Computed values

Formula & Space group & Case & Functional & Result \\
\hline
Bi4InSbTe9 & Cm & sheet, 2 layers & PBE+D3(BJ) & nearest-neighbor distance averaged over all atoms 3.038 Å; vertical height h between the lowest and highest atoms 17.61 Å; average interlayer spacing 10.09 Å \\
CoIn & Pm-3m & (110) facet, t_film = 8.7 Å & GGA-PBEsol & nearest-neighbor distance averaged over all atoms 2.619 Å; extent of the slab's atomic coordinates along the surface normal 6.899 Å; smallest interatomic separation 2.567 Å \\
CoFeB2 & - & film, in (010) orientation,, ≈8-Å-thick layer with the outermost Fe substituted by Mn, indices in the ordered crystal's lattice basis & GGA-PBEsol & nearest-neighbor distance averaged over all atoms 1.917 Å; vertical height h between the lowest and highest atoms 6.913 Å; nearest-neighbor distance between a substituted site and the rest of the film 2.097 Å \\
TaV4 & C2/m & (110) surface, 12.2 Å film & GGA-PBE & nearest-neighbor distance averaged over all atoms 2.477 Å; extent of the slab's atomic coordinates along the surface normal 10.87 Å; smallest interatomic separation 2.239 Å \\